tetragonal MgTi₂Mo(110) [P4/mmm, tetragonal], 6.8-Å-thick slab by r2SCAN+rVV10 (remark: doubtful: it includes the strain energy of another functional's geometry) -> surface energy 2.10 J/m²
ScFe6Ge4 [R-3m], (0001) surface, 13.1 Å film by vdW-DF2 (remark: not the ground state) -> density of states within about 0.2 eV of the Fermi level 1.014 states/eV per atom, spin polarisation near the Fermi level -24.40 %, largest spin moment on one atom 2.080 μB
rhombohedral Mo₂GaC(112̄0) [R3m, rhombohedral], 4.5-Å-thick slab by hybrid DFT (HSE06) (remark: doubtful: it includes the strain energy of another functional's geometry) -> surface energy 2.44 J/m²
ZrTiPd2Si4 [Pm], Ge substituting for Si (site 4 of 4), 6.25% Ge by DFT (r2SCAN) -> lattice constant a 4.860 Å, lattice constant b 3.702 Å, lattice constant c 7.021 Å, mean distance from the doped site to its 9 nearest neighbours 2.720 Å, change in volume per atom 0.761 %